{"compound": "monoclinic HfO2", "system": "point defect Mn_Hf, charge -2, spin 5/2, about C1 symmetry, nucleus: Mn with 7 O at 2.09 to 2.44 Å, part of the defect and with the most spin", "method": "r2SCAN on HSE06 geometries", "remark": "transition-metal guests' couplings missed their lab check; the orbital term is left out, and may be large", "isotropic ⁵⁵Mn HFC a_iso [MHz]": -140, "⁵⁵Mn dipolar HFC constant (A∥ − A_iso)/2 [MHz]": -0.77}
{"compound": "rutile TiO2/SnO2 (001) superlattice", "system": "1 and 3 cation planes in turn, stress-free, space group Cmmm, the ideal rutile cell's axes a ≤ b, single domain at 0 K and fixed strain", "method": "DFT-LDA", "remark": "the same calculation in r2SCAN+rVV10 missed its lab check; undoped rutile TiO2 comes out much too soft", "average static dielectric constant": 20.1, "static k value (out of plane)": 18.6, "εs along a": 20.8, "b-axis static dielectric constant": 20.8, "static εr along c": 18.6}
{"compound": "Hf/N-terminated HfN(100) with adsorbed CHCHCH", "method": "RPBE//rev-vdW-DF2", "remark": "the same calculation in rev-vdW-DF2 missed its lab check; the program warned about an electronic state", "E_f (vs. CH4(g), H2(g)) [eV]": 4.08}
{"compound": "gaseous ZrMeCl2", "system": "name: dichloro(methyl)zirconium", "method": "B2GP-PLYP-D3(BJ)//ωB97X-D3(BJ)", "remark": "not checked against measurements; a ground state's spin is unsure", "EA_adiab [eV]": 1.07, "anion vertical electron detachment energy (VEDE) [eV]": 1.12}
{"compound": "gaseous Y(SH)3", "system": "name: tris(sulfanyl)yttrium", "method": "PBE0-D3(BJ)//ωB97X-D3(BJ)", "remark": "not checked against measurements", "vertical IE [eV]": 9.22, "adiabatic ionisation energy [eV]": 8.57, "EA (vertical) [eV]": 1.12, "EA_adiab [eV]": 1.35, "anion vertical electron detachment energy (VEDE) [eV]": 1.70}
{"compound": "the gas-phase dissociation BiMe → Bi + CH3", "method": "PBE0-D3(BJ)//ωB97X-D3(BJ)", "remark": "not checked against measurements", "bond dissociation energy D_0 [eV]": 1.81}
{"compound": "one Ag atom on free-standing pristine monolayer 1T-HfSe2", "method": "RPBE on r2SCAN+rVV10 geometries", "remark": "the same calculation in r2SCAN+rVV10 missed its lab check", "binding energy at the global-minimum site with respect to the free atom, positive if bound [eV]": 0.74}
{"compound": "P-for-Si substitution at the fluorite CoSi2 Σ3 (112)[1-10] STGB", "system": "replacing Si at the most compressed boundary site, coverage of one solute atom per 1.04 nm²", "method": "r2SCAN meta-GGA", "remark": "not checked against measurements", "solute segregation energy, referenced to a substitutional site in bulk CoSi2 (negative values favour segregation) [eV]": 0.13}
{"compound": "NTa2", "space_group": "P-31m", "system": "vacancy-assisted silver migration, substitutional on the Ta site, paired with V_Ta", "method": "r2SCAN meta-GGA", "remark": "not checked against measurements", "solute–vacancy binding enthalpy at 0 K (positive when the pair is bound) [eV]": 0.43}
{"compound": "β-Si3N4(0001) with 6.0 NH2 and 6.0 NH per nm²", "system": "etch step (*N)2(*NH)Si(NH2) + H2O(g) → (*N)(*NH)Si(NH2)(OH) + *NH (H2O breaking the Si-N back bond (to *N)), 1.50 nm² cell", "method": "r2SCAN+rVV10", "remark": "this method missed its lab check on barriers; the saddle may be that of another motion", "Ea from the adsorbed state [eV]": 2.20, "apparent activation barrier relative to the separated reactants [eV]": 1.72, "reverse reaction barrier [eV]": 0.82}
{"compound": "clean tantalum (110) surface", "system": "ordered monolayer of the phosphonic acid C12H27O3P (R-PO(OH)2 → RPO3* + H2, R = dodecyl)", "method": "optB88-vdW on rev-vdW-DF2 geometries", "remark": "this kind of calculation missed its lab check", "grafting density σ with minimum energy per molecule (σ = 3.72, 4.35 or 5.21) [molecules/nm²]": 3.72}
{"compound": "quartz (O2Si)", "space_group": "P3221", "system": "Al_Si–F_O, charge +1, spin 1/2, about C1 symmetry, nucleus: O with 1 Si at 1.65 Å and 1 Al at 1.72 Å, with the most spin", "method": "DD-PBE0 on HSE06 geometries", "remark": "HSE06, which gave the structure, may spread the hole too far", "¹⁷O hyperfine coupling (Axx + Ayy + Azz)/3 [MHz]": -50.4, "electron–nuclear dipolar coupling constant T for ¹⁷O (A∥ = A_iso + 2T) [MHz]": -101, "N↑ − N↓ in the atom's Voronoi cell [electrons]": 0.631}